Simulation summary

Sr3Ti2SnO9 [P-3m1], -3.6% uniaxial strain along [11-20] | GW (G₀W₀@r2SCAN) | calculated band gap: 4.35 eV
Ni7Ge [Fm-3m], +3.6% biaxial strain in the (001) plane, other dimensions held | DFT-r2SCAN | lowest optical phonon at the zone centre (negative if imaginary): 106.8 cm⁻¹
MgCdTe2 [Amm2, no. 38] | DFT-PBEsol | volume: 33.7 Å³/atom
Sn2HfSiO6 [R3], -3% biaxial strain in the (0001) plane | r2SCAN+rVV10 | lattice constant a: 4.913 Å | lattice constant c: 20.98 Å | density: 6.133 g/cm³ | mean distance to the nearest neighbour: 1.876 Å | shortest distance from Sn to its first shell of neighbours: 2.110 Å | longest distance from Sn to its first shell of neighbours: 2.115 Å